Computed values

We ran CCSD(T)//ωB97X-D3(BJ) on the gas-phase dissociative electron attachment e⁻ + SeMe(iPr) → Se(iPr) + CH3⁻ (remark: not checked against measurements) and found that its thermochemical reaction threshold ΔE(0 K) is 2.59 eV. We ran r2SCAN-D4//ωB97X-D3(BJ) on the gas-phase dissociative electron attachment e⁻ + InMe2 → InMe⁻ + CH3 (remark: not checked against measurements) and found that its thermochemical reaction threshold ΔE(0 K) is 0.77 eV. When the reaction ReF$_2$(g) + e⁻ → ReF⁻(g) + F(g) is calculated with r2SCAN-D4//ωB97X-D3(BJ) (remark: not checked against measurements), the thermochemical reaction threshold ΔE(0 K) is 4.45 eV. When dissociative electron attachment to gas-phase Mo(O)HCl yielding H⁻ and MoOCl is calculated with r2SCAN-D4//ωB97X-D3(BJ) (remark: not checked against measurements), the thermochemical reaction threshold ΔE(0 K) is 2.20 eV.